According to optB88-vdW//rev-vdW-DF2, the surface reaction Rh(acac)2(ads) → Rh(acac)(ads) + acac(ads) on Rh(211) (acac: acetylacetonate) (remark: this method puts whole depositions too far uphill) has a surface reaction energy ΔE, each adsorbate in its own cell of -0.39 eV.

According to HSE06 ΔSCF on r²SCAN geometries, a random atom in amorphous indium gallium zinc oxide with an atomic ratio of In:Ga:Zn = 2:2:1 (defect-free) (remark: not checked against measurements; a learned potential made the glass) has a site-averaged O 1s CLS (64 sites, site BE minus mean O BE in the defect-free film) of 0.00 eV, an O 1s core-level binding energy shift relative to the O average in the defect-free film (minimum over 64 sites) of -0.87 eV, an O 1s core-level shift (CLS) from the mean O 1s BE of the defect-free film, maximum across 64 sites of 0.93 eV, an O 1s ΔBE spread (1σ over 64 sites) of 0.45 eV, a ΔBE(O 1s) vs. the defect-free film's O mean, avg. of the 11 sites bonded to 2 In + 1 Ga of -0.10 eV and an O 1s ⟨ΔE<sub>b</sub>⟩ over the 5 sites with bonds to 2 In, 1 Ga and 1 Zn (zero at the mean O binding energy of the film without defects) of -0.08 eV.

According to r²SCAN+rVV10, fluorinated rutile SnO2(110), with 4.7 terminal F and 4.7 bridging F per nm², after replacing 0.8 O per nm² by 2 F each (1.29 nm² cell) (remark: a rebuilt layer, which a real surface needn't reach; sensitive to the slab's thickness) has a vacuum potential energy step change from the unmodified surface, relative to the deep-slab potential of -0.29 eV.

At the r²SCAN+rVV10 level, CF<sub>2</sub> on Si(111) terminated by one H atom per surface Si atom (coverage 0.87 per nm², intact) (remark: at best metastable, as a reacted form is lower in r2SCAN+rVV10) shows an E<sub>def</sub>,surf of 0.01 eV, an E<sub>def</sub>(adsorbate) of 0.00 eV, an interaction energy between the distorted adsorbate and distorted surface of -0.13 eV, a non-local van der Waals contribution to the adsorption energy of -0.09 eV, a ZPE change on adsorption of 0.02 eV and a highest-frequency harmonic mode of the adsorbate of 1201 cm-1.